Calculated properties

Within PBEsol, ordered CdSe0.25Te0.75 (space group P-4m2) is found to have an elastic constant C33 of 54.21 GPa, an elastic constant C44 of 20.19 GPa, a Poisson's ratio (Hill average) of 0.352, a longitudinal speed of sound in a polycrystal of 3.307 km/s, a transverse speed of sound in a polycrystal of 1.579 km/s and an elastic Debye temperature of 165.4 K.

MgPb2S3 (space group P-3m1) was studied in LDA, where its elastic constant C33 equals 111.1 GPa, its elastic constant C44 equals 49.63 GPa, its Poisson's ratio (Hill average) equals 0.288, its longitudinal speed of sound in a polycrystal equals 4.183 km/s, its transverse speed of sound in a polycrystal equals 2.284 km/s and its elastic Debye temperature equals 269.6 K.